First-principles data

Calculations on C2H6 adsorbed on α-cristobalite SiO2(101) with 4.9 Si-CH3 per nm² (molecularly adsorbed at 0.61 per nm²) with r2SCAN+rVV10 (remark: not checked against measurements) yield an adsorption energy (negative if bound) of -0.19 eV.
Calculations on N2 on a clean silicon (100) surface, p(2×2) reconstruction with asymmetric (buckled) dimers (molecularly adsorbed at 0.85 per nm²) with RPBE-D3//r2SCAN+rVV10 (remark: the same calculation in r2SCAN+rVV10 missed its lab check) yield an adsorption energy (negative if bound) of -0.05 eV.
With HSE06-D3//r2SCAN+rVV10, we obtain for HNEtMe adsorbed on bare monoclinic HfO2(-111) (molecularly adsorbed at 0.76 per nm²) an adsorption energy (negative if bound) of -1.69 eV.
Calculations on Ge(NMe2)4 adsorbed on hydroxylated α-Al2O3(0001), with 15.3 bridging OH per nm² (coverage 0.73 per nm², intact) with HSE06-D3//r2SCAN+rVV10 (remark: not checked against measurements) yield an adsorption energy (negative if bound) of -1.07 eV.
With vdW-DF2, we obtain for Ti(NMe2)4 adsorbed on Ru(0001), with a quarter layer of O in hcp hollows (2×2) (molecularly adsorbed at 0.99 per nm²) (remark: not checked against measurements) an adsorption energy (negative if bound) of -1.18 eV.
Calculations on SiCl2 adsorbed on Mo(110) with an Si precoverage of 14.3 nm⁻² (slab cell with a surface area of 1.12 nm²) with r2SCAN+rVV10//rev-vdW-DF2 (remark: the same calculation in rev-vdW-DF2 missed its lab check on clean surfaces; the surface itself rearranges; the layer rearranges into a higher form than its reference, and a lower one may exist) yield an adsorption energy (negative if bound) of -2.20 eV and a change in adsorption energy from the clean surface (positive if weaker) of 1.27 eV.
With r2SCAN+rVV10 in VASP, we obtain for B2H6 adsorbed at the hydroxylated (001) surface of anatase TiO2, with a terminal OH density of 4.7 nm⁻² (molecularly adsorbed at 0.78 per nm²) (remark: not checked against measurements; the real surface's reconstruction is left out) an adsorption energy (negative if bound) of -0.31 eV.